First-principles data

We ran HSE06 hybrid DFT on Mo2RhCu (Pmmm) and found that its N(E) within ~0.2 eV of EF is 0.537 states/eV per atom and its Fermi-surface average of vF is 5.362 10⁵ m/s.
When RuGe₂ (C2/m) is calculated with mBEEF, the N(E) within ~0.2 eV of EF is 0.151 states/eV per atom.
We ran DFT (PBEsol) on D022 Pd₃Ta (I4/mmm) (+2.4% strain applied along the [100] axis) (remark: without LO-TO splitting) and found that its highest optical phonon frequency at Γ is 213 1/cm.
We ran vdW-DF-cx on Zn₂Rh₃Sb (P-3m1) and found that its N(E) within ~0.2 eV of EF is 0.576 states/eV per atom.